Computed values

orthorhombic Pb8Te7Se in Fmm2 was studied in B1WC (remark: doubtful: it includes the strain energy of another functional's geometry), where its energy of mixing from PbTe and PbSe in the Cmcm structure equals 7.687 meV/atom.